First-principles data

When the reaction O-[C3H9Si]* + HfCl4 → O-HfCl3* + [C3H9Si]Cl at a full inhibitor layer of (dimethylamino)trimethylsilane (bound by SiMe3(NMe2) + H* → SiC3H9* + C2H7N; 0.7 per nm²) on amorphous SiO$_{2}$ with a methylated surface, used as a model of SiOCH, having 2.8 Si-CH$_{3}$ and 1.4 OH per square nanometer (A = 1.45 nm² per cell) is calculated with optB88-vdW//r²SCAN+rVV10 (remark: not checked against measurements; one patch of a glass that a learned potential made; the slab may have a lower form), the transition-state energy referenced to the reactants at infinite separation is 0.81 eV, the activation barrier relative to the adsorbed state is 1.42 eV, the ΔE$_{rxn}$ (separated reactants → adsorbed products) is -0.65 eV and the net reaction energy with reactants and products at infinite separation is 0.02 eV.

We ran r²SCAN+rVV10 on the reaction N-H* + WF6 → N-WF5* + HF at a full inhibitor layer of acetic acid (bound by AcOH + NH2* → C2H3O2* + NH3; 4.3 per nm²) on amorphous Si$_{3}$N$_{4}$ with 4.3×10¹⁴ cm⁻² NH$_{2}$ and 4.3×10¹⁴ cm⁻² NH (A = 1.16 nm² per cell) (remark: not checked against measurements; its edge-sharing tetrahedra may be unusually reactive; one patch of a glass that a learned potential made; the slab has a lower form) and found that its transition-state energy referenced to the reactants at infinite separation is 0.60 eV, its activation barrier relative to the adsorbed state is 1.10 eV, its shift of the transition-state energy by the inhibitor, inhibited less uninhibited surface, each at its best site is 1.04 eV, its ΔE$_{rxn}$ (separated reactants → adsorbed products) is -0.61 eV and its net reaction energy with reactants and products at infinite separation is -0.03 eV.